DFT results

DFT-PBEsol run on orthorhombic Au2Ag (100) (Pnma), d_slab = 5.8 Å finished: electronic DOS in a window of about ±0.2 eV centered on the Fermi energy = 0.309 states/eV per atom
PET-MAD-S 1.6 (machine-learned potential) run on TaNbMoP3 (Cm), neutral Mo-on-Ta antisite, 36-atom cell, from the pure elements finished: defect formation energy = 0.68 eV
SOGGA run on tetragonal Nb5Mo (110) (P4/mmm), d_slab = 4.6 Å finished: electron work function = 4.43 eV
r2SCAN0 run on orthorhombic GeSi7 (Pmn21) finished: calculated widest DOS gap near the Fermi level EF = 1.876 eV, calculated energy separation between the highest filled and lowest empty states = 1.876 eV
r2SCAN+rVV10 run on trigonal NbS (P-3m1), substitutional F impurity at the S site (FS), sublattice concentration 1/18 finished: electronic DOS in a window of about ±0.4 eV centered on the Fermi energy = 0.577 states/eV per atom
vdW-DF-cx run on tetragonal Mg4Ag5Zn (110) (P4/mmm), d_slab = 4.6 Å finished: electron work function = 3.51 eV
DFT (r2SCAN) run on tetragonal Zr3Ru4Ga (P4/mmm), neutral Ga on the Zr site (GaZr) (8-fold site), 32-atom host supercell finished: mean outward relaxation of the nearest neighbours around the defect = -0.011 Å, maximum host-atom displacement = 0.104 Å
DFT-PBEsol run on trigonal Ga2AlAs3 (10-10) (P31m), d_slab = 12.0 Å finished: electron affinity χ = 4.05 eV
DFT (r2SCAN) run on hexagonal Cu3Sn2Bi (10-10) (P63/mmc), d_slab = 10.9 Å finished: surface energy γ = 0.62 J m⁻²
DFT (LDA) run on tetragonal Ti2Ni2Cu2InAl (P-4m2), neutral vacancy on the Ti sublattice (VTi) (8-fold site), supercell size: 32 atoms, reference: pure elements (remark: doubtful: it includes the strain energy of another functional's geometry) finished: defect formation energy = 2.35 eV
r2SCAN+D3(BJ)-ATM run on monoclinic Y2Zr2O7 (010) (C2/m), d_slab = 9.4 Å finished: calculated lowest direct bandgap = 4.346 eV
DFT (r2SCAN) run on triclinic CdHg2ZnTe4 (P1), neutral Cd on the Hg site (CdHg) (site 1 of 2), 32-atom host supercell finished: calculated widest DOS gap near the Fermi level EF = 0.455 eV, calculated energy separation between the highest filled and lowest empty states = 0.455 eV